First-principles data

r2SCAN run on (312)-oriented Co3Pd2V surface (space group No. 12) finished: work function φ = 4.69 eV